{"formula": "ZnO", "case": "defect pair of substitutional Na on the Zn site and substitutional Ag on the Zn site (Na_Zn–Ag_Zn), charge 0, spin 1, about Cs symmetry, nucleus: Zn with 4 O at 1.95 to 2.02 Å, 3.25 Å from the atom with the most spin, mean of 2 alike", "xc": "DD-PBE0 on HSE06 geometries", "⁶⁷Zn electric quadrupole coupling e²qQ/h [MHz]": 13.0, "Voronoi atomic spin population ρ [electrons]": 0.004}
{"formula": "InGaZnO4", "sg": "P2/m, no. 10", "case": "substitutional Ir on the Ga site (Ir_Ga), Ga and Zn ordered in rows, charge 0, spin 1, about Cs symmetry, nucleus: Zn with 4 O at 1.96 to 2.00 Å, 3.44 Å from the atom with the most spin, mean of 2 alike", "xc": "r²SCAN on HSE06 geometries", "⁶⁷Zn electric quadrupole coupling e²qQ/h [MHz]": 5.25, "Voronoi atomic spin population ρ [electrons]": 0.011}